{"formula": "AuBa3", "sg": "Cmcm, No. 63", "xc": "r2SCAN+rVV10", "resistivity times mean free path along worst axis [×10⁻¹⁶ Ω m²]": 44.3, "spin polarisation of current [%]": 21}
{"formula": "Sn4AgNiSr2", "sg": "Amm2, No. 38", "xc": "DFT-r2SCAN", "resistivity times mean free path along worst axis [×10⁻¹⁶ Ω m²]": 33.2}
{"formula": "ScAsTe", "sg": "P4/nmm, No. 129", "xc": "DFT-r2SCAN", "resistivity times mean free path along worst axis [×10⁻¹⁶ Ω m²]": 46.6}
{"formula": "CaUP2", "sg": "R-3m", "xc": "DFT-r2SCAN", "resistivity times mean free path along worst axis [×10⁻¹⁶ Ω m²]": 73.7}